Simulation summary

We ran r2SCAN meta-GGA on monoclinic SnMgO2 (P21/m) (remark: doubtful: it includes the strain energy of another functional's geometry) and found that its heat of formation is -2.03 eV atom⁻¹. When orthorhombic MgZn2O3 (Cmc21) is calculated with SevenNet-l3i5 (machine-learned potential), the heat of formation is -1.84 eV atom⁻¹. When monoclinic ZnTiMoO6 (Cm) is calculated with DFT-LDA, the heat of formation is -2.51 eV atom⁻¹. We ran DFT (PBEsol) on trigonal TaNbN2 (P3m1) and found that its heat of formation is -1.32 eV atom⁻¹. When orthorhombic Zr2CSi (Pmc21) is calculated with PET-OMat-S (machine-learned potential), the heat of formation is -0.46 eV atom⁻¹. We ran AM05 on monoclinic PdNiGeSi (P21/m) (remark: doubtful: it includes the strain energy of another functional's geometry) and found that its heat of formation is -0.51 eV atom⁻¹. We ran PW91 on trigonal TaNbN (P3m1) (remark: doubtful: it includes the strain energy of another functional's geometry) and found that its heat of formation is -0.96 eV atom⁻¹. When trigonal SiSn (P3m1) is calculated with DFT (PBE) (remark: doubtful: it includes the strain energy of another functional's geometry), the heat of formation is 0.16 eV atom⁻¹. We ran PET-OMat-S (machine-learned potential) on monoclinic Li4CuFeCl8 (C2/m) and found that its heat of formation is -1.46 eV atom⁻¹. When orthorhombic Ca2GaSn (Amm2) is calculated with DFT (PBE) (remark: doubtful: it includes the strain energy of another functional's geometry), the heat of formation is -0.58 eV atom⁻¹. We ran PBE+D4 on rhombohedral Cd2SSe (R3m) (remark: doubtful: it includes the strain energy of another functional's geometry) and found that its heat of formation is -0.61 eV atom⁻¹. When an isolated sheet of Bi4Te5S is calculated with DFT (PBEsol), the heat of formation is -0.21 eV atom⁻¹. When ilmenite-type CaSnO3 is calculated with DFT (PBEsol), the heat of formation is -2.36 eV atom⁻¹. When a sheet of Zr2Te3Se is calculated with PET-MAD-S 1.6 (machine-learned potential), the heat of formation is -1.18 eV atom⁻¹. We ran DFT (PBE) on rhombohedral TiSiC2 (R3m) and found that its heat of formation is -0.10 eV atom⁻¹. When a sheet of LiC12 (P6/mmm) (1 layer) is calculated with DFT-LDA, the heat of formation is -0.01 eV atom⁻¹.